monoclinic Ca4IrRh2PtSi4 (Pm)
functional: TM
remark: doubtful: it includes the strain energy of another functional's geometry
enthalpy of mixing ΔH_mix from the P21/m end members Ca2PtRhSi2 and Ca2IrRhSi2: -2.143 meV atom⁻¹